[r²SCAN] B at the symmetric (11-21)[1-100] tilt GB in Ru (hcp), 1.19 solute atoms per nm² (remark: this method missed its lab check): segregation energy from its most stable site in bulk Ru (negative if bound) (most stable site) = -0.35 eV